Formula, Symmetry, Case, Method, Migration barrier for O by vacancies along the easiest path [eV]
Ca5MnO6, C2/m, "ion: O, by: vacancy, directions: 1", "r²SCAN (on a learned potential's structures, which DFT didn't relax again where its forces were small, with any size correction from that potential's own relaxations)", 1.40